Computed values

Bi₂Sb₄SeTe₈ [P3m1], neutral Bi-on-Sb antisite (site 2 of 4), 45-atom cell, from the pure elements by DFT-LDA (remark: doubtful: it includes the strain energy of another functional's geometry) -> energy of formation -0.4 eV
(11-20) Ag₃Cu₂Al₃ surface [R3m], 7.1 Å film by BEEF-vdW (remark: doubtful) -> DOS within ~0.2 eV of E_F 0.336 states/eV per atom
Sr₂InRh₃Sn₄ [P-4m2], neutral vacant Sn site (site 2 of 3), 30-atom cell, from the pure elements by GGA-PBEsol -> energy of formation 2.6 eV
Ge₃Si [R-3], neutral vacant Ge site, 64-atom cell by HSEsol -> DOS within ~0.4 eV of E_F 0.122 states/eV per atom